Computed values

| Crystal | Symmetry | Case | Functional | Remark | Specific surface energy [J/m^2] | experiment |
|---|---|---|---|---|---|---|
| thortveitite-type Y2Si2O7 (110) surface | - | 5.4 Å slab | DFT-PBE | doubtful: it includes the strain energy of another functional's geometry | 1.00 | - |
| monoclinic GaAlO3 (100) surface | C2/m | 11.8 Å slab | rSCAN | doubtful: it includes the strain energy of another functional's geometry | 0.69 | - |
| WGeSi | I4mm | (100) surface, 8.1 Å film | DFT (LDA) | doubtful: it includes the strain energy of another functional's geometry | 2.63 | - |
| GaAlPSb (11-20) surface | P3m1 | 6.1 Å slab | DFT-PBE | doubtful: it includes the strain energy of another functional's geometry | 0.48 | - |
| AgCuS (010) surface | Cmcm | 13.7 Å slab | PET-OMAD-S+D3(BJ) (machine-learned potential) | - | 0.87 | - |
| BeSnP2 | I-42d | (110) surface, 3.8 Å film | DFT-PBE | doubtful: it includes the strain energy of another functional's geometry | 0.80 | - |
| AuCuSb (010) surface | Pmm2 | 14.7 Å slab | DFT (LDA) | doubtful: it includes the strain energy of another functional's geometry | 1.03 | - |
| WC-type NbN (11-20) surface | - | 14.8 Å slab | MACE-MPA-0 (machine-learned potential) | - | 2.40 | - |
| simple cubic Ge (111) surface | - | 7.7 Å slab | DFT-PBEsol | - | 0.81 | Ge (Fd-3m): surface energy 1.06 J/m² ((111) face, specific surface energy of cleavage plane, near liquid nitrogen temperature) |
| fcc Ir (001) surface | Fm-3m | 7.7 Å slab | DFT-PBE | - | 2.88 | - |
| TaInS2 (11-20) surface | P-6m2 | 8.2 Å slab | DFT-PBE | doubtful: it includes the strain energy of another functional's geometry | 1.15 | - |
| Al2Cu | P-3m1 | (10-10) surface, 7.4 Å film | PET-OMat-S (machine-learned potential) | - | 1.00 | - |
| IrPtSi2 (010) surface | Pmc21 | 6.1 Å slab | DFT (LDA) | doubtful: it includes the strain energy of another functional's geometry | 2.58 | - |
| Ga3AsSb2 (100) surface | Imm2 | 4.3 Å slab | PET-MAD-S 1.6 (machine-learned potential) | - | 0.49 | - |
| ordered Hf0.5Zr0.5N (001) surface | I41/amd | 4.5 Å slab | DFT-PBEsol | - | 1.72 | - |
| InGa2P3 (10-10) surface | P63mc | 3.4 Å slab | DFT-PBEsol | - | 0.55 | - |
| CoB (001) surface | Pnma | 3.9 Å slab | SevenNet-0 (machine-learned potential) | - | 2.63 | - |
| LiZn3 (0001) surface | P63/mmc | 8.7 Å slab | PET-OMat-S (machine-learned potential) | - | 0.70 | - |
| Cu (001) surface | Fm-3m | 7.3 Å slab | PBEsol+D3(BJ) | doubtful: it includes the strain energy of another functional's geometry | 2.96 | Cu (Fm-3m): mean surface energy 1.72 J/m² (solid at melting point) |
| Co2Al (11-20) surface | P-3m1 | 5.9 Å slab | DFT-r2SCAN | doubtful: it includes the strain energy of another functional's geometry | 2.29 | - |
| InBi | P4/nmm | (100) surface, 7.4 Å film | PET-OMat-S (machine-learned potential) | - | 0.31 | - |
| KYF4 (11-20) surface | R-3m | 7.9 Å slab | DFT (LDA) | - | 0.60 | - |
| FeB (001) surface | Pnma | 7.9 Å slab | SevenNet-0 (machine-learned potential) | - | 2.39 | - |
| ZrTi2N3 (10-10) surface | P-3m1 | 5.3 Å slab | DFT-r2SCAN | - | 2.74 | - |